{"compound": "monoclinic Pb3SnS4", "space_group": "C2/m, monoclinic", "system": "(010) surface plane, 4.1 Å thick layer", "method": "HSE03", "VBM depth below vacuum [eV]": 5.06}
{"compound": "hexagonal PbS", "space_group": "P6_3/mmc, hexagonal", "system": "(11-20) surface plane, 12.2 Å thick layer", "method": "GGA-PBEsol", "VBM depth below vacuum [eV]": 4.34, "measured": "PbS (Fm-3m): ionisation energy 5 eV (photoemission threshold)"}
{"compound": "CdBr2", "space_group": "P63mc", "system": "sheet, 1 layer", "method": "LDA", "VBM depth below vacuum [eV]": 7.43}
{"compound": "monoclinic Ga4Se3Te3", "space_group": "Cm, monoclinic", "system": "(010) surface plane, 8.1 Å thick layer", "method": "r²SCAN", "VBM depth below vacuum [eV]": 5.69}
{"compound": "rhombohedral InAl3P2Sb2", "space_group": "R3m, rhombohedral", "system": "(11-20) surface plane, 6.3 Å thick layer", "method": "vdW-DF2", "VBM depth below vacuum [eV]": 5.39}
{"compound": "monoclinic Ge5Si", "space_group": "C2/m, monoclinic", "system": "(110) surface plane, slab thickness 7.6 Å, H-passivated", "method": "LDA", "VBM depth below vacuum [eV]": 4.93}
{"compound": "orthorhombic Ag2ZnGeS4", "space_group": "Pmn2_1, orthorhombic", "system": "(010) surface plane, 13.9 Å thick layer", "method": "vdW-DF2", "VBM depth below vacuum [eV]": 5.52}
{"compound": "orthorhombic K3Na2I5", "space_group": "Immm, orthorhombic", "system": "(010) surface plane, 13.7 Å thick layer", "method": "r²SCAN+D3(BJ)-ATM", "VBM depth below vacuum [eV]": 5.96}
{"compound": "AgBS2", "system": "thin film exposing the (001) face, ~9 Å thick, indexed on the ordered crystal's axes, outermost S replaced by Te", "method": "HSE12", "VBM depth below vacuum [eV]": 6.38}
{"compound": "orthorhombic MgHgZnS3", "space_group": "Imm2, orthorhombic", "system": "(100) surface plane, 7.9 Å thick layer", "method": "SCAN", "VBM depth below vacuum [eV]": 6.04}
{"compound": "HfZr3S8", "space_group": "P2/m", "system": "sheet, 2 layers", "method": "r²SCAN+D3(BJ)", "VBM depth below vacuum [eV]": 6.75}
{"compound": "MgZn3O4", "system": "thin film exposing the (100) face, ~11 Å thick", "method": "HSE06", "VBM depth below vacuum [eV]": 5.63}
{"compound": "trigonal PbMn2Cl6", "space_group": "P-31m, trigonal", "system": "(10-11) surface plane, 12.4 Å thick layer", "method": "r²SCAN+rVV10", "VBM depth below vacuum [eV]": 6.54}
{"compound": "orthorhombic Sr2CeO4", "space_group": "Pbam, orthorhombic", "system": "(100) surface plane, 12.1 Å thick layer", "method": "sX-LDA", "VBM depth below vacuum [eV]": 6.10}
{"compound": "trigonal BaRhO6I", "space_group": "P312, trigonal", "system": "(11-20) surface plane, 5.2 Å thick layer", "method": "r²SCAN", "VBM depth below vacuum [eV]": 5.68}
{"compound": "Ga2SeS", "system": "sheet", "method": "GGA-PBEsol", "VBM depth below vacuum [eV]": 5.99}
{"compound": "tetragonal LiYF4", "space_group": "I4_1/a, tetragonal", "system": "(001) surface plane, 10.7 Å thick layer", "method": "r²SCAN+SOC", "VBM depth below vacuum [eV]": 9.20}
{"compound": "monoclinic TlNi3O6", "space_group": "C2/m, monoclinic", "system": "(010) surface plane, 12.7 Å thick layer", "method": "r²SCAN+rVV10", "VBM depth below vacuum [eV]": 5.73}
{"compound": "monoclinic PbCd2Se3", "space_group": "C2/c, monoclinic", "system": "(010) surface plane, 12.3 Å thick layer", "method": "r²SCAN", "VBM depth below vacuum [eV]": 4.98}
{"compound": "orthorhombic Hg2Zn3Se4Te", "space_group": "Imm2, orthorhombic", "system": "(010) surface plane, 8.4 Å thick layer", "method": "r²SCAN", "VBM depth below vacuum [eV]": 5.04}
{"compound": "Na2CrO4", "space_group": "I-42m", "system": "(100) surface, 13.8 Å film", "method": "r²SCAN", "VBM depth below vacuum [eV]": 6.89}
{"compound": "monoclinic In2Ga3P2Sb3", "space_group": "Cm, monoclinic", "system": "(010) surface plane, 8.5 Å thick layer", "method": "PBEsol+D3(BJ)", "VBM depth below vacuum [eV]": 4.81}
{"compound": "trigonal LiRhS2", "space_group": "P-3m1, trigonal", "system": "(10-10) surface plane, 12.4 Å thick layer", "method": "TASK", "VBM depth below vacuum [eV]": 5.45}
{"compound": "Cd3SnSe4", "space_group": "I-42m", "system": "(100) surface, 15.6 Å film", "method": "HISS", "VBM depth below vacuum [eV]": 5.64}